{"compound": "reaction Mo((CH3)3CN)2Cl2* → Mo((CH3)3CN)2Cl* + Cl* on Mo(110) precovered with 11.4 O per nm²", "system": "simulation cell of 1.75 nm² in the surface plane", "method": "optB88-vdW//rev-vdW-DF2", "remark": "the same calculation in rev-vdW-DF2 missed its lab check on clean surfaces' barriers; the layer has a lower arrangement that the search missed; the barrier may be too high, as the path starts above the reactants' lowest state; the layer rearranges into a higher form than its reference, and a lower one may exist; the clean surface's value is doubtful", "coverage-induced shift of the transition-state energy from its clean-surface value, both relative to the gas phase [eV]": 4.01}
{"compound": "IrH(PF3)3 + Si2H6 → IrH(SiH3)2(PF3)3 (gas phase, oxidative addition)", "method": "PBE0-D3(BJ)//ωB97X-D3(BJ)", "remark": "the same calculation in ωB97M-V missed its lab check on transition metals' reaction enthalpies", "H(products) − H(reactants) at 298 K [kJ mol⁻¹]": -195.9}
{"compound": "AlSb", "space_group": "F-43m", "system": "cleavage along the (110) plane, cleaved between atomic layers 2.18 Å apart, each surface terminated by both Al and Sb", "method": "r2SCAN", "cleavage stress σ at an opening of 1.05 Å (unrelaxed) [GPa]": 11.7, "cleavage stress σ at an opening of 1.4 Å (unrelaxed) [GPa]": 8.99, "cleavage stress σ at an opening of 1.9 Å (unrelaxed) [GPa]": 5.11, "cleavage stress σ at an opening of 2.6 Å (unrelaxed) [GPa]": 1.84, "cleavage stress σ at an opening of 3.6 Å (unrelaxed) [GPa]": 0.40}
{"compound": "α-cristobalite SiO2(101) with 4.9 single silanols per nm²", "system": "etch step (*NH)2(*O)SiF + HF(g) + NH3(g) → (*NH)(*O)SiF2···*NH2 + NH3(g) (HF adding across the Si-N back bond, with NH3 as the proton's relay; NH in place of two of the site's O neighbours), 1.63 nm² cell", "method": "rev-vdW-DF2//r2SCAN+rVV10", "remark": "r2SCAN+rVV10 missed its lab check on barriers; a higher saddle may lie on the way; the saddle covers only a later part of the step", "activation energy from the adsorbed state [eV]": 0.65, "transition-state energy vs. reactants at infinite separation [eV]": -0.81, "overall activation energy with desorption included, taken as the largest climb from any state to a later one [eV]": 1.05}
{"compound": "gas-phase proton-transfer reaction SnCl3F + HF → SnCl2F2 + HCl", "method": "PBE0-D3(BJ)//ωB97X-D3(BJ)", "remark": "the same calculation in ωB97M-V missed its lab check on activation energies", "Δ‡H at 298 K (singlet PES, referenced to separated reactants) [kJ mol⁻¹]": 48.3}
{"compound": "AlF3 on Al/Ru-terminated RuAl(110)", "method": "detailed balance with unit sticking on RPBE//rev-vdW-DF2", "remark": "the same calculation in rev-vdW-DF2 missed its lab check on binding energies", "log10 of the desorption rate constant in s⁻¹ at 200 °C": 6.8, "log10 of the desorption rate constant in s⁻¹ at 300 °C": 8.4, "log10 of the desorption rate constant in s⁻¹ at 400 °C": 9.5}
{"compound": "clean Ir(111)", "system": "ordered monolayer of the phosphonic acid C12H24F3O3P (R-PO(OH)2 → RPO3H* + ½ H2, R = 12,12,12-trifluorododecyl), grafting density 3.93 molecules/nm², 1 per simulation cell", "method": "r2SCAN+rVV10 on rev-vdW-DF2 geometries", "remark": "this kind of calculation missed its lab check; such changes were mostly too negative", "work function change upon coating [eV]": -1.05}
{"compound": "one W atom on free-standing pristine monolayer 1T-PtSe2", "method": "r2SCAN+rVV10", "remark": "not checked against measurements; at its deepest site the atom has taken the place of one Pt, which it pushed off", "through-sheet diffusion barrier from the deepest site [eV]": 1.06}